DFT results

| crystal | symmetry | system | theory | remark | lattice relaxation energy in charge state +1, starting from the relaxed structure of charge state 0 [eV] | S (q = +1, from the q = 0 geometry) | effective phonon energy at charge +1, +1/0 configuration coordinate [meV] | lattice relaxation energy in charge state 0, starting from the relaxed structure of charge state +1 [eV] | S (q = 0, from the q = +1 geometry) | effective phonon energy at charge 0, +1/0 configuration coordinate [meV] |
|---|---|---|---|---|---|---|---|---|---|---|
| wurtzite GaN | P63mc | vacancy of Ga next to a vacancy of N, net spin 1 μB at charge +1 and 0 μB at charge 0 | r2SCAN meta-GGA | such values missed their lab check | 0.34 | 7.8 | 32 | 0.51 | 11 | 37 |